Task: estimate the r2SCAN meta-GGA result for PdIrHf<sub>2</sub>Si<sub>2</sub> (P2<sub>1</sub>/c) (superlattice with 2/2 periodicity).
Answer: mean bond length at the Pd site for 12-fold coordination 2.817 Å and mean bond length at the Ir site for 12-fold coordination 2.803 Å